Computed values

Task: estimate the r²SCAN result for the C vacancy at the C core of the Frank partial of vacancy type in SiC in P63mc (4H polytype, Burgers vector 1/4[0001], line along ⟨11-20⟩, fault plane (0001), lowest core structure found, one defect per 12.3 Å of line).
Answer: distance of its best site from the core's centre (charge 0) 1.7 Å and excess Voronoi volume of its best site in the clean core (charge 0) -0.4 %